DFT results

| formula | symmetry | system | theory | net spin magnetization integrated over the cell [μB] | maximum local spin moment [μB] |
|---|---|---|---|---|---|
| BaMgAsH | P3m1 | Ge on the As site, 1 of 9 replaced | TASK | 0.995 | 0.334 |